| compound | functional | remark | log10 of the reverse rate constant in s⁻¹ at 300 °C, per site at unit coverages |
|---|---|---|---|
| reaction SiClN(CH3)2* → N(CH3)2* + SiCl* on Si/Ti-terminated C54-TiSi2(131) (axes a < b < c) | harmonic transition-state theory on r2SCAN+rVV10//rev-vdW-DF2 | the same calculation in rev-vdW-DF2 missed its lab check on barriers; only an estimate, as no saddle converged; a reactant or product has no intact minimum | 9.9 |